First-principles data

SrMo2O4 [I4_1/amd, No. 141] by rSCAN -> magnetic moment 0.0 μ_B/atom
CaHg2Zn2Te5 [R3m, No. 160] by r2SCAN+D3(BJ) -> V/N 33 Å^3/atom
FeIr2Al3 [P4/mmm] by r²SCAN -> V/N 13 Å^3/atom
CsMgN3O6 [R3, No. 146] by r²SCAN -> cell parameter a 7.572 Å, cell length c 9.026 Å, mass per unit volume 3.282 g/cm³, mean nearest-neighbour distance 1.495 Å
D022 VAl3, strained +6.75% in shear between [100] and [001] by HSE (remark: without LO-TO splitting) -> maximum zone-center phonon frequency (no LO-TO splitting) 404 cm-1
W3Ge [P4/mmm, No. 123] by r²SCAN -> resistivity–mean free path product in the basal plane 8.079 10⁻¹⁶ Ω m², bulk resistivity × MFP, c direction 6.603 10⁻¹⁶ Ω m²
W2Mo2Si5Ge3 [I4mm, No. 107] by r2SCAN+rVV10 (remark: doubtful: it includes the strain energy of another functional's geometry) -> enthalpy of formation -0.2 eV atom⁻¹
MgMn2HgTe4 [Pm, No. 6] by vdW-DF2 (remark: not the ground state; doubtful: it includes the strain energy of another functional's geometry) -> enthalpy of formation -0.4 eV atom⁻¹
K2AlH5 [P4/mmm, No. 123] by GW (G0W0@r2SCAN) -> calculated energy gap 4.8 eV
In3Ga3Al2Sb8 [R3m, No. 160] by r²SCAN -> V/N 31 Å^3/atom
Al3Ga5P3As4Sb [Pm] by PBEsol+D3 -> m_h* (harmonic average over directions) 0.196 m_0
BaLu2O4 [Fd-3m, No. 227] by HSE -> enthalpy of formation -3.4 eV atom⁻¹